Calculated properties

[DFT (LDA)] polar orthorhombic (Pca21) HfO2 with Sn on 18.8% of the cation sites, 0 GPa, Hf26Sn6O64 quasirandom supercell, single configuration, single domain, 1-axis on the long axis, 3-axis on the polarization vector as defined from cubic fluorite (remark: not checked against measurements; uncertain, as one strain is very soft): piezoelectric charge constant d33 = -3.6 pm/V, piezoelectric charge constant d31 = -5.7 pm/V, piezoelectric charge constant d32 = -0.9 pm/V, piezoelectric charge constant d15 = -4.2 pm/V, piezoelectric charge constant d24 = 4.8 pm/V